{"compound": "Al2In2AsBi3", "space_group": "Pmm2", "method": "r2SCAN", "density [g/cm³]": 6.283, "mean distance to the nearest neighbour [Å]": 2.674, "lattice constant a [Å]": 4.524, "lattice constant b [Å]": 9.005, "lattice constant c [Å]": 6.393, "mean distance from Al to its 4 nearest neighbours [Å]": 2.703}
{"compound": "MgZr3Pt2AgAl2", "space_group": "Amm2", "method": "PET-OMat-S (machine-learned potential)", "formation energy [eV per atom]": -0.69}
{"compound": "RbBaAs", "space_group": "P63/mmc", "method": "sX-LDA", "calculated band gap [eV]": 0.85}
{"compound": "SrV2O6", "space_group": "C2/m", "system": "+2.4% biaxial strain in the (010) plane", "method": "HSE06+BSE", "binding energy of the lowest direct exciton [eV]": 1.599, "energy of the lowest bright exciton [eV]": 2.708, "refractive index at 589 nm with excitons": 2.268}